First-principles data

Q: What does HSE06 give for Ni2In-type dicobalt germanide?
A: The density of states within about 0.2 eV of the Fermi level is 0.431 states/eV per atom.

Q: What does HISS give for Ru5Ge [P2/m]?
A: The density of states within about 0.2 eV of the Fermi level is 0.665 states/eV per atom.

Q: What does PBEsol give for LaCuO [P4/nmm]?
A: The density of states within about 0.2 eV of the Fermi level is 0.238 states/eV per atom.

Task: estimate the HISS result for FeGa [#221].
Answer: density of states within about 0.2 eV of the Fermi level 0.398 states/eV per atom and spin polarisation near the Fermi level -52.01 %

Task: estimate the r2SCAN-L result for Pd3CuGa2 [#123].
Answer: density of states within about 0.2 eV of the Fermi level 0.387 states/eV per atom

Q: What does r2SCAN give for Y2In2S [R-3m]?
A: The density of states within about 0.2 eV of the Fermi level is 0.580 states/eV per atom.

Q: What does PBEsol give for CaLuGaSi [#38] (cell parameters taken from CaLaGaSi)?
A: The density of states within about 0.2 eV of the Fermi level is 0.697 states/eV per atom, the Drude plasma energy (mean over directions) is 3.162 eV and the resistivity times mean free path, ρλ (mean over directions) is 17.92 10⁻¹⁶ Ω m².

Q: What does PBEsol give for CaLuZn4 [#216]?
A: The density of states within about 0.2 eV of the Fermi level is 0.416 states/eV per atom, the shear modulus (Hill average) is 45.27 GPa, the Young's modulus (Hill average) is 111.4 GPa, the elastic constant C11 is 121.4 GPa, the elastic constant C12 is 42.77 GPa and the elastic constant C44 is 49.73 GPa.

Q: What does OFR2 give for V2WTi2 [#166]?
A: The density of states within about 0.2 eV of the Fermi level is 1.477 states/eV per atom.

Task: estimate the LDA result for CrC [Cmcm] (on the lattice of CrB).
Answer: density of states within about 0.2 eV of the Fermi level 0.771 states/eV per atom and mean Fermi velocity 3.065 10⁵ m/s

Q: What does PBEsol give for Ta3Pd2 [#139] ((001) biaxial strain, ε = +1%)?
A: The density of states within about 0.2 eV of the Fermi level is 0.706 states/eV per atom and the mean in-plane stress, positive in tension is 2.925 GPa.

Task: estimate the revTPSS result for MoPtNi2 [Pmm2].
Answer: density of states within about 0.2 eV of the Fermi level 1.135 states/eV per atom and mean Fermi velocity 2.585 10⁵ m/s

Q: What does r2SCAN-L give for MnZnSi [P4/nmm] (remark: not the ground state)?
A: The density of states within about 0.2 eV of the Fermi level is 0.534 states/eV per atom, the spin polarisation near the Fermi level is -19.37 % and the largest spin moment on one atom is 2.081 μB.

Q: What does r2SCAN give for Nb5Pd [#65] ((010) biaxial strain, ε = +2%)?
A: The density of states within about 0.2 eV of the Fermi level is 0.855 states/eV per atom, the energy relative to the unstrained cell is 10.89 meV/atom and the mean in-plane stress, positive in tension is 4.802 GPa.

Task: estimate the TPSS result for CaAg4P2 [Cmmm] (at 5 GPa).
Answer: density of states within about 0.2 eV of the Fermi level 0.246 states/eV per atom

Q: What does r2SCAN give for D1a WNi4 (+1.2% uniaxial strain parallel to [110])?
A: The density of states within about 0.2 eV of the Fermi level is 0.860 states/eV per atom, the energy relative to the unstrained cell is 1.140 meV/atom and the uniaxial stress, positive in tension is 2.806 GPa.